La6SnSiC2 (Fm-3m, cubic); PBEsol; average volume per atom: 26.6 Å³ per atom
SbP5 (Cm, monoclinic); rev-vdW-DF2 (remark: doubtful: the gap is so narrow that the bands may be inverted); m_h* (harmonic average over directions): 0.286 m_0
YWN3 (yttrium tungsten nitride) (R3c, rhombohedral), -3% strain applied along the [11-20] axis; rev-vdW-DF2; calculated E_g (direct): 1.465 eV
AgRhSe2 (silver rhodium selenide) (R-3m, rhombohedral); r2SCAN; enthalpy of formation: -0.30 eV per atom